First-principles data

[DFT (PBEsol)] polar orthorhombic (Pca21) ZrO₂ with Ce on 6.25% of the cation sites, clamped to the polar phase's (001) plane at +3% biaxial strain, in its own lowest orientation, one quasi-random Zr30Ce2O64 cell (remark: not checked against measurements): energy relative to the polar orthorhombic Pca2_1 film = -17.9 meV per formula unit
[RPBE] Cu transport along the coincidence interface of Ru(0001) with TiN(111), Ti-terminated, matched at 16:13 surface cells, rotated by 13.9°, TiN strained by 0.3% and 0.3% (remark: the same calculation in r2SCAN missed its lab check; an idealized interface): ΔE for moving the solute from its most stable bulk Ru site to the segregation site (negative = downhill) = -0.58 eV
[PBEsol on r²SCAN+rVV10 geometries] BaTiO₃ (perovskite, 8 f.u.) with 1 Mg-for-Ti and 2 Nb-for-Ti substitutions, lowest arrangement found, stress-free, space group Cm, pseudocubic axes a ≤ b ≤ c (remark: not checked against measurements): average BEC of Ba along a = 2.78 e, average Z*bb(Ba) = 2.81 e, mean Z*cc(Ba) = 2.81 e, average BEC of Mg along a = 2.79 e, average Z*bb(Mg) = 2.79 e, mean Z*cc(Mg) = 2.79 e
[DFT (r2SCAN)] V_O + 2 H near the a-Al₂O₃/a-SiO₂ interface, 1.7 Å into the amorphous SiO2 from interface 1 (remark: one site in one model; not checked against measurements): dissociation energy into 2 separate interstitial H atoms 4.3 Å into amorphous SiO₂ (positive if bound), Fermi level at midgap in amorphous Al₂O₃ = 1.48 eV, interstitial-H binding energy (positive if bound) relative to 2 separate H_i 4.3 Å into amorphous SiO₂, Fermi energy at the a-Al₂O₃ CBM = -0.17 eV
[r²SCAN+rVV10] W(CO)6 adsorbed on bare GaN(10-10), coverage 1.01 per nm², reacted: split into WC6O5 (on Ga and N) and O (on Ga), 1 C-O bond opened (remark: not checked against measurements; other products may be lower): reactive adsorption energy from the gas (negative if exothermic) = -4.16 eV
[DD-PBE0 on HSE06 geometries] monoclinic HfO₂ (P2₁/c), pair made of Nb at the Hf position and Y at the Hf position, charge +1, spin 1/2, about C1 symmetry, nucleus: Nb with 7 O at 1.88 to 2.24 Å, part of the defect, 3.71 Å from the atom with the most spin (remark: not checked against measurements; the sign means little, as η is near 1): nuclear quadrupole coupling constant for niobium-93 = -67.4 MHz
[PBEsol on rescaled r²SCAN geometries] RuAl (Pm3̄m), V_Ru–I complex (remark: not checked against measurements; the lowest interstitial has a host atom off its site, which may take a high barrier to reach; the small cell strains the interstitial, raising its energy): base-10 logarithm of the number of vacancies per host atom needed to bind half of the iodine atoms at 100 °C = -83.9, base-10 logarithm of the number of vacancies per host atom needed to bind half of the iodine atoms at 400 °C = -46.5, base-10 logarithm of the number of vacancies per host atom needed to bind half of the iodine atoms at 800 °C = -29.2
[DD-r²SCAN] HfZrO4 (Pc), Sc on Hf's site next to a vacancy of O, on the O site with 2 Hf + 1 Zr neighbours at a mean 2.11 Å, net spin 1 μB at charge +2 and 0 μB at charge +1: total mass-weighted distortion ΔQ (+2/+1) = 2.80 amu^½ Å, largest atomic displacement between the +2 and +1 charge states = 0.18 Å
[rev-vdW-DF2] hydroxylated α-Al2O3(0001), with 15.3 bridging OH per nm², band of the antisymmetric deformation of CH3 bonded to Si (6 modes per cell) at the reacting site before the step O-SiMe3* + ZnEt2 → O-ZnEt* + SiMe3Et (earlier: SiMe3(NMe2) binds at O-H and loses NMe2 as HNMe2), 1.4 nm² cell (remark: such values missed their lab check in r2SCAN+rVV10): intensity-weighted mean harmonic frequency = 1443 cm⁻¹
[HSE06 + one-dimensional multiphonon theory] cubic BN, vanadium at the B position, net spin 0 μB at charge +2 and 1 μB at charge +1 (remark: depends on where the coupling is taken; such values missed their lab check badly, and real capture can be far faster): σp(T = 300 K) for direct multiphonon capture of a hole at a defect of charge +1 = 9.7e-24 cm², σp(T = 150 K) for direct multiphonon capture of a hole at a defect of charge +1 = 1.2e-24 cm², σp(T = 450 K) for direct multiphonon capture of a hole at a defect of charge +1 = 2.5e-23 cm², Cp (300 K, direct multiphonon capture, defect charge q = +1 before capture) = 1.1e-16 cm³/s, activation energy of the hole capture cross section near 300 K for charge state +1 = 0.07 eV
[HSE06 on r²SCAN geometries] Ge (Fd-3m), ordered alloy with Al on 1 of 16 Ge sites, neutral Ge15Al cell of symmetry F-43m, in tension along [111], other stresses relaxed (remark: on a coarse k-mesh that may miss the band edges): HOMO–LUMO gap at the maximum r2SCAN stress (zero if the dopant introduces carriers) = 0.00 eV
[r²SCAN + harmonic transition-state theory] a regular Al-O bond near the interface of Al2O3 on In-terminated InAs(001), 2.4 Å into the amorphous Al2O3 from interface 1, the upper cation-terminated (001) face of InAs against Al2O3, total charge 0, reaction: among the atoms of Al-O + H2, a step that breaks O-Al, O-Al, Al-O, Al-O, Al-O, Al-O and H-H and forms In-H, Al-O, Al-O, O-Al and O-H (remark: one path at one site in one model; a more direct path may be much lower; HSE06 and r2SCAN have different tops; only H's modes are counted, with one too many at the saddle; no tunnelling; not checked against measurements): hydrogen-to-deuterium isotope effect on the forward reaction rate at 125 °C = 1.6, hydrogen-to-deuterium isotope effect on the forward reaction rate at 400 °C = 1.5, reverse H/D kinetic isotope effect at 125 °C = 2.1, reverse H/D kinetic isotope effect at 400 °C = 1.5
[RPBE] a 5-atom Sn cluster on Pt(111), unreacted with the surface (remark: the same calculation in r2SCAN+rVV10 missed its lab check): energy of the non-flat (heaped or upright) geometry referenced to the flat-lying geometry = 2.07 eV
[optB86b-vdW] bilayer of α-In2Se3-type Ga2Te3 (fourfold side down) in AbBcA BaAcB stacking, sites lettered from the bottom, anions in capitals (remark: not checked against measurements; rough, as the gap is nearly or fully closed; a layer's own planes slip at some shifts, so it may keep its form only by symmetry): VBM energy with the top-side vacuum level set to zero = -5.236 eV, conduction band edge with respect to the vacuum level above the slab = -5.296 eV
[RPBE on r²SCAN geometries] HfN (Fm-3m), Ir migration by the interstitial mechanism (remark: not checked against measurements): migration barrier in all three dimensions = 1.54 eV, highest saddle-point energy along the Ir diffusion path relative to bulk Ir = 9.95 eV, ΔE (true interstitial − most stable form, on a host atom's site) = 1.15 eV, Em for the direct interstitial mechanism, solute never residing on a host site = 0.40 eV
[RPBE//r²SCAN+rVV10] OH/NH-terminated β-Si₃N₄(0001) (6.0 OH/nm², 6.0 NH/nm²), etch step (*N)2Si(OH)2 + H2O(g) → (*N)Si(OH)3 + *NH (H2O breaking the Si-N back bond; once the site has reacted with 1 H2O; the site also has a dative bond to *NH2), 1.50 nm² cell (remark: r2SCAN+rVV10 missed its lab check on barriers; a higher saddle may lie on the way; includes the relief of any strain from the step before; other bonds change too; the surface is metastable, as it has a lower form): energy barrier for the reverse reaction = 2.57 eV